Computed values

r²SCAN gives monoclinic Hf<sub>2</sub>V<sub>2</sub>C<sub>3</sub>N in C2/m an average volume per atom of 10.5 Å3/atom.

SevenNet-l3i5 (machine-learned potential) gives rhombohedral MgFe<sub>6</sub>Ge<sub>4</sub> in R-3m an average volume per atom of 13.3 Å3/atom.

PBEsol predicts that monoclinic Pd<sub>2</sub>Ag<sub>5</sub> in C2/c has an average volume per atom of 16.0 Å3/atom.

r²SCAN gives rhombohedral Cs<sub>3</sub>Na<sub>3</sub>As<sub>2</sub> in R-3m an average volume per atom of 40.8 Å3/atom.

PBEsol predicts that orthorhombic LaLu<sub>5</sub>IrTe<sub>2</sub> in Amm2 has an average volume per atom of 25.1 Å3/atom.

rVV10 gives rhombohedral Bi<sub>3</sub>S<sub>4</sub> in R-3m an average volume per atom of 27.1 Å3/atom.

r²SCAN predicts that rhombohedral LuGaO<sub>3</sub> in R-3c has an average volume per atom of 10.7 Å3/atom.

r²SCAN predicts that orthorhombic Y<sub>4</sub>BiTe<sub>3</sub> in Cmmm has an average volume per atom of 29.9 Å3/atom.

PBEsol predicts that tetragonal Hf<sub>3</sub>Ag<sub>2</sub> in I4/mmm has an average volume per atom of 19.3 Å3/atom.

rigid-ion Morse (force field) predicts that orthorhombic Mg<sub>3</sub>ZnO<sub>4</sub> in Imm2 has an average volume per atom of 11.2 Å3/atom.

PBEsol predicts that tetragonal Co<sub>8</sub>In in I4/mmm has an average volume per atom of 11.3 Å3/atom.

PET-OMat-S (machine-learned potential) predicts that ZrTa2WC4 in C2/m has an average volume per atom of 11.4 Å3/atom.

PBEsol predicts that Be2ZnHgS4 in Pm has an average volume per atom of 17.7 Å3/atom.

PBEsol gives tetragonal YCu<sub>2</sub>O<sub>4</sub> in I4<sub>1</sub>/a an average volume per atom of 10.7 Å3/atom.

PBEsol predicts that La9Ga4 in I4/m has an average volume per atom of 28.9 Å3/atom.

MACE-MPA-0 (machine-learned potential) gives tetragonal Nb<sub>8</sub>NiPt<sub>3</sub> in I4mm an average volume per atom of 16.9 Å3/atom.